First-principles data

DFT (r2SCAN) predicts that Ac2ZnO4 (I4/mmm) (under biaxial strain of +1% in the (001) plane) has a calculated smallest direct gap of 3.479 eV.
vdW-DF-cx predicts that tetragonal MoGe2 (uniaxial strain ε = +1.5% along [100]) has a density of states within about 0.2 eV of the Fermi level of 0.245 states/eV per atom, a mean Fermi velocity of 3.839 10⁵ m/s, an energy relative to the unstrained cell of 2.788 meV/atom and a uniaxial stress, positive in tension of 3.938 GPa.
DFT (LDA) gives MnLiI4 (P2/m) (remark: doubtful: it includes the strain energy of another functional's geometry) an energy of formation of -0.87 eV per atom.
N12-SX predicts that Sn2NbS6 (C2/m) has a density of states within about 0.2 eV of the Fermi level of 0.111 states/eV per atom.
rMS-RPBEl predicts that RuLiC2O6 (R-3) (remark: doubtful: it includes the strain energy of another functional's geometry) has an energy of formation of -1.19 eV per atom.
DFT-PBEsol gives Al3Fe2Mn (Cmmm) a volume of 12.0 Å³ per atom.
DFT-PBEsol predicts that B2 VRu (Pm-3m) has a bulk modulus of 277 GPa.
DFT-PBEsol predicts that SrBa3Au4 (P3m1) (remark: without LO-TO splitting) has a top optical phonon of 119 cm⁻¹.
MACE-MPA-0 (machine-learned potential) gives In4Y6CdMg (P4/mmm) a shear modulus (Hill average) of 24.03 GPa, a Young's modulus (Hill average) of 63.03 GPa, an elastic constant C11 of 70.17 GPa, an elastic constant C12 of 48.33 GPa, an elastic constant C13 of 48.50 GPa and an elastic constant C33 of 70.92 GPa.
DFT (LDA) predicts that AuSc2Mg2 (I4/mmm) has a bulk modulus of 70 GPa.
BEEF-vdW predicts that GaIn3As3Sb (P4/mmm) has a reflectance at 589 nm of 72.14 %, a refractive index at 589 nm of 3.005, an extinction coefficient at 589 nm of 5.207, a refractive index at 193 nm of 0.982 and an extinction coefficient at 193 nm of 1.974.
B3LYP gives SnPb4S3Se2 (I4/mmm) a calculated smallest direct gap of 1.053 eV.
PBEsol+U predicts that SmNiRuGe2 (I-4m2) (at 1.5 GPa) has a density of states within about 0.2 eV of the Fermi level of 0.549 states/eV per atom, a spin polarisation near the Fermi level of 26.30 % and a largest spin moment on one atom of 5.641 μB.
DFT-PBEsol predicts that NaScW2O8 (P-3m1) has a static permittivity of 9.9.
PBEsol+SOC gives AlFe7 (Fm-3m) (with the lattice vectors of Ni7Al) (remark: doubtful) a density of states within about 0.2 eV of the Fermi level of 1.308 states/eV per atom, a largest spin moment on one atom of 2.160 μB and a largest orbital moment on one atom, in size of 0.059 μB.
hybrid DFT (HSE06) gives AlAgSiTe4 (I-4) (uniaxial strain ε = +2.4% along [001]) a mean electron mass of 0.49 electron masses.